First-principles data

additional Rh atom in carbon-doped oxide (SiCOH) with one methyl per Si atom, q = 0, cell-to-cell mean
functional: HSE06 on r²SCAN geometries
remark: not checked against measurements; the glass is a bond-switching model
diffusion barrier for 10 Å of travel starting at the global-minimum site: 1.16 eV

homogeneous gas reaction in which RhCl(CO) oxidatively adds SiH<sub>2</sub>Cl<sub>2</sub> to afford Rh(SiH<sub>2</sub>Cl)Cl<sub>2</sub>(CO)
functional: ωB97X-D3(BJ)
singlet TS entropy with respect to the isolated reactants (step 1 of 2, 298 K, 1 bar): -168.7 J/(mol K)
zero-point vibrational energy (ZPVE) of the transition state relative to the separated reactants for singlet step 1 of 2: 4.2 kJ/mol

H at the Σ5 (001) twist grain boundary in fcc Cu, one solute atom per 0.64 nm²
functional: RPBE
remark: only its sign in r2SCAN was checked against measurements
Rice-Wang change in work of separation per solute atom, solute at its most stable site on either fracture surface (negative if embrittling): -0.43 eV

CHC(C)O* → CC(C)O* + H* on Mo(111)
functional: harmonic transition-state theory on rev-vdW-DF2
remark: this method missed its lab check on barriers
log₁₀ of the forward rate constant k<sub>f</sub> (s⁻¹) at 200 °C: 1.1
log₁₀ of the forward rate constant k<sub>f</sub> (s⁻¹) at 300 °C: 3.2
log₁₀ of the forward rate constant k<sub>f</sub> (s⁻¹) at 400 °C: 4.6
log10 of the reverse reaction rate per site in s⁻¹ at unit coverages and 300 °C: 5.4

t-ZrO<sub>2</sub> (100) slab in vacuum (P42/nmc, 8 cation layers), Miller indices referred to a 3.6 × 3.6 × 5.2 Å cell, 1 NH<sub>3</sub> adsorbed per 37 Å² surface cell on each side
functional: r²SCAN+rVV10
remark: not checked against measurements; it may have no barrier to the lower form; sensitive to the arrangement of H; only metastable
(d_1,2 − d<sub>bulk</sub>)/d<sub>bulk</sub> for cation planes numbered from the face with higher E<sub>vac</sub>: -8.8 %
(d_2,3 − d<sub>bulk</sub>)/d<sub>bulk</sub> for cation planes numbered from the face with higher E<sub>vac</sub>: 4.5 %
(d_3,4 − d<sub>bulk</sub>)/d<sub>bulk</sub> for cation planes numbered from the face with higher E<sub>vac</sub>: -2.0 %
(d_4,5 − d<sub>bulk</sub>)/d<sub>bulk</sub> for cation planes numbered from the face with higher E<sub>vac</sub>: 3.1 %
(d_5,6 − d<sub>bulk</sub>)/d<sub>bulk</sub> for cation planes numbered from the face with higher E<sub>vac</sub>: -5.5 %
(d_6,7 − d<sub>bulk</sub>)/d<sub>bulk</sub> for cation planes numbered from the face with higher E<sub>vac</sub>: 12.6 %

hexagonal Zr (zirconium) in P6<sub>3</sub>/mmc, no. 194, silver on a zirconium site at an I2-type (0001) stacking fault
functional: RPBE on r²SCAN geometries
remark: not checked against measurements
segregation energy at the site closest to the fault plane (negative = bound): -0.052 eV
E<sub>seg</sub> at the most stable site near the fault, negative for binding: -0.132 eV

gas-phase dissociative ionization e⁻ + GeEt2Cl2 → GeEtCl2⁺ + C2H5 + 2 e⁻
functional: B2GP-PLYP-D3(BJ)//ωB97X-D3(BJ)
remark: not checked against measurements
thermodynamic energy threshold E<sub>thr</sub> at 0 K: 10.71 eV

OH-terminated amorphous Al<sub>2</sub>O<sub>3</sub> (7.2 OH nm⁻²), inhibitor layer of pentanenitrile (bound by BuCN + H* → C5H10N*), slab cell with a surface area of 1.11 nm²
functional: r²SCAN+rVV10
remark: this method missed its lab check on layers' densities and losses; one patch of a glass that a learned potential made; sensitive to the site; the slab has a lower form; this layer may not form
number of molecules per unit area at saturation (until sites run out or further molecules gain over 0.5 eV less than the first): 4.5 molecules per nm²

reaction Ru(tmm)(CO)3(g) + 1/4 chd(g) → Ru(s) + 2/3 C6H6(g) + CH3CCH(g) + 3/2 CO2(g), chd: 1,3-cyclohexadiene, tmm: trimethylenemethane
functional: CCSD(T) with measured sublimation enthalpies
ΔH<sub>rxn</sub>(298 K): 0.30 eV

α-cristobalite SiO2(101) with 4.9 F per nm², after adsorbing 4.9 HF per nm², 1.63 nm² cell
functional: r²SCAN+rVV10
remark: a rebuilt layer, which a real surface needn't reach
E<sub>VBM</sub> − E<sub>vac</sub> for the upper half of the slab: -9.02 eV
E<sub>CBM</sub> − E<sub>vac</sub> for the slab's top half: -1.89 eV

peroxide defect formed by hole self-trapping (charge state +2) in amorphous In-Ga-Zn-O (In:Ga:Zn = 4:2:3), on atoms up to a few Å from a valence-band-edge O atom initially bound to Zn at 1.93 and 2.02 Å and to In at 2.06 Å
functional: HSE06 (relaxed in HSE06)
remark: a learned potential made the glass; not checked against measurements, and a related check on crystals missed; one site in one model
effective U of the defect: -0.25 eV

SiH<sub>2</sub>Br<sub>2</sub> on Si-terminated hexagonal MoSi<sub>2</sub>(10-11)
functional: optB88-vdW//rev-vdW-DF2
remark: the same calculation in rev-vdW-DF2 missed its lab check on binding energies
adsorption free energy in the harmonic approximation at 200 °C and 10 Pa: 0.65 eV
adsorption free energy in the harmonic approximation at 300 °C and 10 Pa: 0.89 eV
adsorption free energy in the harmonic approximation at 400 °C and 10 Pa: 1.13 eV

beta-trisilicon tetranitride in P6<sub>3</sub>/m, no. 176, titanium-for-silicon substitution (Ti<sub>Si</sub>)
functional: DFT-r2SCAN
Bader charge on Ti for defect charge state q = 0: 2.09 e
Bader charge on Ti for defect charge state q = -1: 1.83 e

CH<sub>3</sub>OH + Cl → CH<sub>3</sub>O + HCl reaction with all species adsorbed on Ir(111)
functional: r²SCAN+rVV10//rev-vdW-DF2
remark: the same calculation in rev-vdW-DF2 missed its lab check
ΔE‡ from the separately adsorbed reactants: 1.54 eV

low-density amorphous InGaZnO<sub>4</sub> (4.75 g/cm³) with an O vacancy
functional: HISS
remark: a learned potential made the glass; not checked against measurements; in r2SCAN it would probably ionise first at most sites; a larger cell would probably lower r2SCAN's barrier at most sites
standard deviation among sites of the lowest single-hop migration barrier of the vacancy, charge state 0: 0.65 eV

an O vacancy near the interface of SiO2 on Si0.75Ge0.25(001) strained to Si, 0.9 Å into the Si0.75Ge0.25 from interface 1, total charge 0, reaction: Si-Si + HF → Si-F + H-Si
functional: HISS + transition-state theory with a kT/h prefactor
remark: one path at one site in one model; not checked against measurements
zero-point-corrected log10 of the reverse reaction rate in s⁻¹ at 125 °C: -20.7
zero-point-corrected log10 of the reverse reaction rate in s⁻¹ at 400 °C: -6.7

bare (010) surface of NiSi (space group Pnma, b < a and b < c), C atom (bonded to 2 F and C, and to Si of the surface; one of 2 alike) of intact adsorbed hexafluorobutadiene, adsorbate coverage of 0.89 per nm²
functional: r²SCAN+rVV10
remark: the thin slab distorts; the surface is metastable, as it has a lower form; at best metastable, as a reacted form is lower
interatomic distance between bonded C and F atoms: 1.38 Å
r(C-C): 1.51 Å
adsorbate–substrate bond distance d(C–Si): 1.98 Å
height relative to the topmost heavy atom of the surface before adsorption: 2.0 Å

monoclinic HfO2 in P21/c, interstitial Ag, in its lowest form at each charge
functional: DD-r²SCAN
remark: not checked against measurements
relaxation volume at charge +1, Fermi level at the top of the valence band: 11.3 Å3
relaxation volume (charge state +1, electron reservoir at the CBM): 12.5 Å3
gradient of formation energy against tensile biaxial strain, (001) plane, charge +1, p-type limit (E<sub>F</sub> at VBM): -169 meV/%
formation energy change per unit tensile strain under [100] uniaxial stress, q = +1, E<sub>F</sub> at the valence band maximum: -51 meV/%

diamond cubic elemental silicon, nitrogen in an interstitial position (N<sub>i</sub>), most stable geometry for each charge state
functional: DFT-HSE06
lowest principal elastic dipole moment at charge +1 and E<sub>F</sub> = E<sub>v</sub> (positive sign: defect expands the lattice): -8.4 eV
intermediate principal value of the elastic dipole tensor (positive = expansive) for charge state +1, Fermi level at the VBM: 6.0 eV
largest eigenvalue of the defect force-dipole tensor at charge +1, with the Fermi level at the valence band edge (positive when the defect expands the lattice): 13.5 eV

near-interface Ge vacancy in a pseudomorphic Si<sub>0.5</sub>Ge<sub>0.5</sub>/Si(001) heterostructure, 2.1 Å into the Si0.5Ge0.5 from interface 1, at a site bonded to 2 Ge + 2 Si, Fermi level at the VBM of Si0.5Ge0.5, against Ge
functional: HISS
remark: one site in one model; not checked against measurements
E^f (q = 0): 3.91 eV
E^f (q = -1): 4.37 eV
E^f (q = -2): 5.09 eV

monoclinic diarsenic tritelluride, chromium-for-arsenic substitution (Cr<sub>As</sub>), 4i Wyckoff site, 6 Te neighbours, mean distance 2.87 Å
functional: DD-RSH-CAM
remark: a charge may not be stable; this method missed its lab check
highest stable charge q: 0.00 e
q<sub>min</sub> (lowest stable charge state): -1 e

SiF adsorbed on W(110)
functional: optB88-vdW//rev-vdW-DF2
remark: the same calculation in rev-vdW-DF2 missed its lab check
reaction energy to form it from the gases HF, SiH<sub>4</sub> and H<sub>2</sub>: -2.72 eV

pristine TiN(100), C atom (bonded to 3 H and S) of intact adsorbed MeSO3H, adsorbate coverage of 0.86 per nm²
functional: PBEsol ΔSCF on r²SCAN+rVV10 geometries
remark: its lab check passed, but had no case like this; at best metastable, as a reacted form is lower
carbon 1s electron binding energy below the Fermi level after calibration against a single experimental peak: 287.26 eV

Al3Y in P63/mmc, Y on Al's site paired with one Al vacancy
functional: RPBE + transition-state theory with r²SCAN vibrations
remark: the same calculation in r2SCAN missed its lab check on diffusion in compounds
log10 D<sub>d</sub> ∥ c (defect diffusivity in cm²/s, T = 300 °C): -14.0

PF adsorbate on NiSi<sub>2</sub>(111), Si-terminated
functional: rev-vdW-DF2
remark: this method missed its lab check
reaction energy to form it from the gases HF, PH<sub>3</sub> and H<sub>2</sub>: -0.57 eV

orthorhombic Rh<sub>2</sub>Si (110) surface in Pnma, no. 62, outer planes as cut: Rh/Si/Si/Rh at depths of 0.0/0.2/0.4/0.6 Å, axes: 5.5 × 3.9 × 7.4 Å
functional: r²SCAN+rVV10//rev-vdW-DF2
remark: not checked against measurements
vacuum work function: 4.62 eV

adsorbate-free CoSi<sub>2</sub>(111) cut to expose an intact Si-Co-Si sandwich layer, Mo atom (bonded to 2 O and 2 Cl, and to 3 Co and 2 Si of the surface) of intact adsorbed MoO2Cl2, adsorbate coverage of 0.91 per nm²
functional: r²SCAN on r²SCAN+rVV10 geometries
remark: partly dissociated, with a bond stretched by over 18%
Mo Bader charge (ground state): 1.30 e
Bader charge on Mo in the core-hole state, including the charge of the hole: 0.80 e
adsorbate's uptake of Bader electrons in response to core ionisation (overstates the charge transfer): 1.36

amorphous ternary oxide containing indium and gallium in a mole ratio of 3 to 1, O atom (bonded to 2 In and 1 Ga; 3.73 Å from the defect) at an O vacancy (charge +2; the missing O was bonded to 1 In and 2 Ga; nearest metals Ga at 2.0 Å, Ga at 2.1 Å, In at 2.2 Å, Ga at 3.2 Å and In at 3.2 Å)
functional: HSE06 on r²SCAN geometries
remark: such values missed their lab check; a learned potential made the glass
¹⁷O quadrupolar coupling constant C_Q: 4.63 MHz

the aqueous reaction HF + SiHF(GeH3)2 → SiF2(GeH3)2 + H2, undissociated molecules at 1 mol/L in pure water, no explicit solvent
functional: LC-ωPBE-D3(BJ)/SMD//B3LYP-D4
remark: checked against only a few measurements; the continuum hydrates HF too weakly
ΔG<sub>rxn</sub> at 25 °C: -99.8 kJ/mol

gas-phase reaction Si(NMe2)3(OtBu) → Si(NMe2)3(OH) + Me2C=CH2
functional: ωB97M-V//PBE0-D3(BJ)
remark: not checked against measurements
one-step enthalpic barrier at 298 K: 238.5 kJ/mol
Gibbs free energy of activation at 298 K and 1 bar (one step): 233 kJ/mol
Gibbs free energy of activation at 500 K and 1 bar (one step): 231 kJ/mol
Gibbs free energy of activation at 700 K and 1 bar (one step): 229 kJ/mol

cubic BN (boron nitride) in F-43m, no. 216, nitrogen-site vacancy (V<sub>N</sub>), most stable geometry for each charge state
functional: DD-r²SCAN
remark: not checked against measurements
relaxation volume at charge -1, Fermi level at the top of the valence band: -0.9 Å3
relaxation volume (charge state -1, electron reservoir at the CBM): -1.5 Å3
min. slope of formation energy vs. (001) biaxial tensile strain across orientational variants of the defect, q = -1, E<sub>F</sub> = VBM: -124 meV/%
(dE_f/dε_∥)_max over orientations, (001) biaxial strain, tension positive, q = -1, E<sub>F</sub> = E<sub>VBM</sub>: 357 meV/%
lowest slope of formation energy vs. tensile strain among defect orientations, uniaxial stress along [110], charge -1, Fermi level at the valence band maximum: -62 meV/%
maximum strain derivative of the defect formation energy over orientations, uniaxial tension along [110], charge state -1, Fermi level at the VBM: 180 meV/%

non-crystalline In–Ga–Zn oxide with [In]:[Ga]:[Zn] = 5:1:3, 10 non-hydroxyl O atoms (those within 4 Å of the defect) at interstitial H (charge -1; as a hydroxyl; nearest metals In at 2.4 Å, In at 2.6 Å, In at 2.6 Å, Ga at 2.7 Å and In at 3.0 Å)
functional: DFT-r2SCAN
remark: not checked against measurements; a learned potential made the glass; the structure isn't a minimum in HSE06; it may ionize in a larger cell; metals trap two of the electrons, and in HSE06 such forms are almost never as stable as charge +1; without the cell's charged background, about 0.2 eV higher per unit of positive charge
average initial-state O 1s core-level binding energy shift relative to the same atoms in the defect-free structure: -0.06 eV